According to r²SCAN, Hf3Pd2CuZn3 (space group P-62m) has a lattice parameter a of 7.108 angstrom and a unit cell dimension c of 3.380 angstrom.